Calculated properties

1. monoclinic Ta$_{3}$MoSi$_{4}$ [Pm, no. 6]: DFT (PBE) density ρ 10.25 g/cm3, mean nearest-neighbour distance 2.534 Å, cell length a 4.913 Å, lattice parameter b 3.993 Å, lattice parameter c 6.202 Å, conventional unit-cell parameter β 90.75 deg
2. Ge2Si [Fm-3m]: PET-OMat-S (machine-learned potential) E$_{form}$ 0.37 eV per atom